NaCl(100) deposited on Cu3NbS4(100)
functional: r2SCAN+rVV10 with HSE06 band edges
valence offset (film less substrate): -2.41 eV
conduction offset (film less substrate): 1.70 eV

BaO(100) deposited on RbO(011), lattice match 2
functional: r2SCAN+rVV10 with HSE06 band edges
valence offset (film less substrate): -0.899 eV
conduction offset (film less substrate): -1.17 eV

ZnSe(110) deposited on ferroelectric orthorhombic HfO2(110)
functional: r2SCAN+rVV10 with HSE06 band edges
valence offset (film less substrate): 2.27 eV
conduction offset (film less substrate): -1.43 eV

CdF2(110) deposited on Bi2S3(100)
functional: r2SCAN+rVV10 with HSE06 band edges
valence offset (film less substrate): -3.37 eV
conduction offset (film less substrate): 0.232 eV

BaNiF6(10-10) deposited on monoclinic HfZrO4(001) [ferroelectric hafnia (100)]
functional: r2SCAN+rVV10 with HSE06 band edges
valence offset (film less substrate): -2.43 eV
conduction offset (film less substrate): -4.17 eV

SrF2(111) deposited on PbBr2(001)
functional: r2SCAN+rVV10 with HSE06 band edges
valence offset (film less substrate): -2.91 eV
conduction offset (film less substrate): 2.65 eV

NaF(100) deposited on AuBr(001)
functional: r2SCAN+rVV10 with HSE06 band edges
valence offset (film less substrate): -2.85 eV
conduction offset (film less substrate): 3.48 eV

KTbS2(10-14) deposited on SiO2(100) (I-42d)
functional: r2SCAN+rVV10 with HSE06 band edges
remark: 4f levels left out
valence offset (film less substrate): 2.69 eV
conduction offset (film less substrate): -2.00 eV

BaMgF4(010) deposited on CuInSe2(110)
functional: r2SCAN+rVV10 with HSE06 band edges
valence offset (film less substrate): -5.43 eV
conduction offset (film less substrate): 3.29 eV

V2O5(001) deposited on ZnCl2(100)
functional: r2SCAN+rVV10 with HSE06 band edges
valence offset (film less substrate): -1.24 eV
conduction offset (film less substrate): -3.98 eV

CdZnTe2(100) [zincblende (110)] deposited on RbLaO2(10-14)
functional: r2SCAN+rVV10 with HSE06 band edges
valence offset (film less substrate): 0.751 eV
conduction offset (film less substrate): -2.47 eV

AgAlTe2(110) deposited on AlSb(110)
functional: r2SCAN+rVV10 with HSE06 band edges
valence offset (film less substrate): -0.496 eV
conduction offset (film less substrate): -0.0883 eV